Computed values

Within r2SCAN+U, NiGeWO6 in Pnc2 is found to have a V/N of 10.1 Å³/atom.
Ni3Ca6NaO12 in C2 was studied in r2SCAN+U, where its highest magnetic moment on any atom equals 1.95 μB, its saturation magnetization equals 0.00 T and its FM stabilisation energy against the most favourable competing order equals -2 meV per magnetic atom.
CrB-type CoY in Cmcm (double counting: fixed, bands: r2scan, kelvin: 600) was studied in r2SCAN+DMFT at 600 K with a fixed double counting, where its DMFT magnetic-ion character of the band-edge states (lesser of the two edge values, 0 if there is no gap or a broad band defines it) equals 0.00 %.
In the lab, MoS3 (phase not stated) shows a formation enthalpy of -257.3 kJ/mol (298 K). MoS3 in Pc was studied in r2SCAN+rVV10, where its ΔH_f equals -0.72 eV/atom.
The (20-21) surface of BeMoN2 in P63mc was studied in r²SCAN (remark: may be polar), where its surface energy γ equals 2.54 J/m².
A (100) slab of NaSbF6 (sodium hexafluoroantimonate(V)) in Fm-3m was studied in r²SCAN, where its ionization energy equals 10.42 eV.
Within r2SCAN+rVV10, SnBiYO6 in P42nm is found to have a crystal density of 7.03 g/cc, a ΔE vs. competing phases of 79 meV/atom and an atomization energy per atom of 5.15 eV/atom.
Within a test of r2SCAN+U's magnetic order (no splitting calculated), VSbO4 (vanadium antimonate) in I41md (remark: not an altermagnet) is found to have a mean altermagnetic spin-splitting energy calculated with the HSE06 hybrid functional of 0.000 eV.
Within r2SCANh, ordered Mg0.5Zn0.5S in P41212 is found to have a calculated band gap of 4.09 eV.
Mg2SnGeP4 in I-4 was studied in HSEsol, where its ΔH_f equals -0.36 eV/atom.
Within r2SCAN+rVV10, ScAuTe3 in P1 is found to have a ΔH_f of -0.71 eV/atom.
Within r²SCAN, MoZrBN in Cmcm is found to have a crystal density of 7.86 g/cc, a ΔE vs. competing phases of -30 meV/atom, an atomization energy per atom of 6.84 eV/atom and a density of states at the Fermi level of 0.20 per eV per atom.
Within r2SCAN+rVV10, Sr2PdPt in Amm2 is found to have a shear modulus of 24 GPa and an elastic modulus (E) of 64 GPa.
Within PBEsol+DMFT at 600 K with a fixed double counting, paramagnetic, Fe3MnSi4 in R3 (double counting: fixed, bands: pbesol, kelvin: 600) is found to have a calculated paramagnetic-phase band gap from dynamical mean-field theory of 0.0 eV, a mass enhancement m*/m from DFT+DMFT of 1.67, a DMFT Sommerfeld coefficient C_el/T per formula unit of 32.2 mJ/(mol K²), a largest long-time local moment (z component, paramagnetic DMFT) of 0.78 μB and a highest DMFT-calculated instantaneous local moment along the quantization axis of 1.99 μB.
When SnGeS3 (monoclinic, P21/c) is measured, the density is 3.879 g/cm³ (calculated from X-ray cell). SnGeS3 in C2/m was studied in rev-vdW-DF2, where its crystal density equals 3.40 g/cc and its ΔE vs. competing phases equals 71 meV/atom.
Experimentally, Fe2O3 (α, R-3c) has a density of 5.24 g/cm³ (mineral). Within r2SCAN+U, Fe2O3 (iron(III) oxide) in C2/m is found to have a crystal density of 4.78 g/cc and a ΔE vs. competing phases of 45 meV/atom.